Calculated properties

At the r2SCAN+SOC level, cubic Ti₃P in Pm3̄n shows a cell volume per atom of 15 A^3/atom.
According to mBEEF, monoclinic SrGeNb₂O₈ in C2/m has a cell volume per atom of 15 A^3/atom.
According to PET-OMat-S+D3(BJ) (machine-learned potential), InGa3Te3Se in P3m1 (-1.5% biaxial strain in the (0001) plane) has a cell volume per atom of 29 A^3/atom.
At the DFT-PBEsol level, MgCd2S3 in P3m1 (+2.4% biaxial strain in the (0001) plane) shows a cell volume per atom of 25 A^3/atom.
According to PET-OMat-S (machine-learned potential), rhombohedral CaSrBr₂ in R3̄m (under uniaxial strain of +3% in the [11̄00] direction) has a cell volume per atom of 44 A^3/atom.
At the DFT-PBEsol level, monoclinic PtSnTe₄ in P2/m shows a cell volume per atom of 27 A^3/atom.
According to DFT (r2SCAN), triclinic NbTaGa₂Ba₂O₁₀ in P1̄ (+1.2% isotropic strain within the (001) plane) has a cell volume per atom of 15 A^3/atom.
At the hybrid DFT (HSE06) level, D022 NbAl3 in I4/mmm shows a cell volume per atom of 16 A^3/atom.